Ac3SnSe2 (C2/c) by r²SCAN+rVV10, for the best-conducting or the mean polarisation (remark: above a zero of ε1 at 1.00 eV that is too damped to count) => lowest plasmon excitation energy (polarization-averaged or polarized along the best-conducting direction) 11.72 eV
GaMgF₅ (C222₁) by r²SCAN0 => calculated E_gap 9.9 eV
La3SnO2 (I4/mmm) by r²SCAN, for the best-conducting or the mean polarisation (remark: above a zero of ε1 at 0.95 eV that is too damped to count) => lowest plasmon excitation energy (polarization-averaged or polarized along the best-conducting direction) 8.56 eV
(101)-oriented GaFeMn surface (Pnma) by r2SCAN => E_vac − E_F 4.2 eV
GeAs₂ (Pbam) by r²SCAN+rVV10 => ΔH_f -0.1 eV per atom
Sc₅SbTe₄ (R3̄m) by r²SCAN+rVV10 => ΔH_f -1.3 eV per atom
chalcopyrite ZnSiAs₂, temperature: 300 by PBEsol => phonon thermal conductivity κ_ph in the best heat-conducting direction at 300 K (Boltzmann transport, PBEsol functional) 20.17 W/(m K), PBEsol-BTE mean phonon thermal conductivity at 300 K neglecting phonon-isotope scattering 19.87 W/(m K), 4ph share of the total scattering rate of heat-carrying phonons in a PBEsol phonon BTE calculation at 300 K 12.2 %, phonon mean free path at 50% cumulative lattice thermal conductivity at 300 K (BTE, PBEsol) 277.0 nm, PBEsol lattice thermal conductivity κ_a at T = 300 K from the Peierls–Boltzmann equation 20.17 W/(m K), κ_L along b at 300 K (BTE, PBEsol) 20.17 W/(m K); vs experiment: thermal conductivity 0.14 W/(cm K) (300 K)
wurtzite-stannite MgCu₂SiS₄ by r²SCAN+rVV10 => maximum M_2 (longitudinal acoustic mode) 3.45 10⁻¹⁵ s³/kg, maximum n⁷p²/(ρv) for Brillouin scattering 334.6 10⁻⁹ m² s/kg, orientation-averaged dn/dp 4.45 10⁻³ per GPa, maximum stress-optic constant C 18.2 per TPa
Cu₂TlSe₃ (Cc) by HSE06 => magnetic moment per atom 0.0 Bohr magnetons per atom
GaAlAsP (R3m), temperature: 600, bands: hse06, carriers: holes, doping: 19 by strained cells' levels (r²SCAN, without spin-orbit coupling) => deformation potential E_def of the valence band 3.7 eV
Nb₂Ni₄O₉ (P3̄c1) by Boltzmann equation in r²SCAN+U (remark: without scattering by spins) => ratio of maximum to minimum directional lattice thermal conductivity at 300 K from the Boltzmann transport equation with r2SCAN+U 1.09, r2SCAN+U BTE phonon thermal conductivity κ_ph in the direction of poorest heat conduction at 300 K 6.56 W/(m K), Tr(κ_ph)/3 at 300 K from the phonon Boltzmann equation at the r2SCAN+U level 6.95 W/(m K), mean phonon thermal conductivity κ_ph at 300 K and 20 nm grain size calculated using r2SCAN with a Hubbard U correction 2.75 W/(m K)
BiCsO₂ (C2/c) by Boltzmann equation in r²SCAN => Wigner coherence term as a fraction of the total lattice thermal conductivity at 300 K (r2SCAN, Boltzmann transport) 10.27 %, ratio of maximum to minimum directional lattice thermal conductivity at 300 K from the Boltzmann transport equation with the r2SCAN functional 3.99, r2SCAN phonon thermal conductivity κ_ph in the direction of poorest heat conduction at 300 K 0.581 W/(m K), average relative linewidth ⟨Γ/ω⟩ at 300 K from the r2SCAN phonon Boltzmann equation 4.72 %, lattice thermal conductivity (κ_xx + κ_yy + κ_zz)/3 at 300 K (r2SCAN, BTE) 1.35 W/(m K)
Er4SiTe3 (Cmmm) by r²SCAN+rVV10 => mass per unit volume 8.24 g/cm³, decomposition energy (negative if stable) 7 meV per atom, D(E_F) 0.36 per eV per atom
Te₂Se₃Br (P1̄) by phonons at Γ and the response to a field (r²SCAN+rVV10) => low-frequency dielectric constant used as input to AMSET 41.7, effective energy of the polar optical phonons 14 meV
Sc₄CO (Imma) by r2SCAN => clean-limit λ_L (r2SCAN, SOC-corrected where applicable) 79 nm, r2SCAN superconducting coherence length in the clean limit, including any spin-orbit correction 2630 nm, λ × mean-squared phonon energy from r2SCAN (SOC correction included, if any) 410 meV², logarithmic average phonon frequency ω_log in r2SCAN, including any spin-orbit correction 30.0 meV
LiSb₂Te₄ (R3̄m) by PBEsol => ω_ln including spin–orbit interaction 7.6 meV, intrinsic London penetration depth including spin-orbit interaction 75 nm, ξ_0 (clean limit, with SOC) 1267 nm, λ⟨ω²⟩ with SOC 59 meV²
Mg2Te3O8 (C2/c) by MPB, on r²SCAN with the gap of HSE06 => shortest wavelength with anomalous dispersion in a waveguide 703 nm
RuYCaSrO₆ (Pc) by r2SCAN => phonon mean free path at 50% cumulative lattice thermal conductivity at 300 K (BTE, r2SCAN) 30.3 nm, proportion of heat-carrying phonon scattering due to four-phonon interactions in an r2SCAN BTE calculation at 300 K 11.6 %
ordered CuIn₀.₅Al₀.₅S₂ (I4̄) by r²SCAN+rVV10 => G-modulus 31 GPa, Young's modulus 83 GPa
Sc₅SiTe₄ (I4/m) by r²SCAN+rVV10 (remark: the magnetic order is undecided) => magnetic moment per atom 0.1 Bohr magnetons per atom
Ti₈ON₇ (Fm3̄m) by r2SCAN => minimum over directions of the phonon-limited resistivity ρ at 300 K (r2SCAN, with SOC correction if any) 31.88 μΩ·cm
(112)-oriented ZnLa₂BaO₅ surface (I4/mcm) by r2SCAN => specific surface energy 1.0 J m⁻²
HgCaO₂ (R3̄m) by r²SCAN0 (remark: without LO-TO splitting) => top zone-centre optical mode 700 cm⁻¹
Sr2Ni3Ge5 (Ibam) by r2SCAN => mass per unit volume 6.65 g/cm³, decomposition energy (negative if stable) 17 meV per atom, cohesive energy (E_coh) 4.17 eV per atom, D(E_F) 0.36 per eV per atom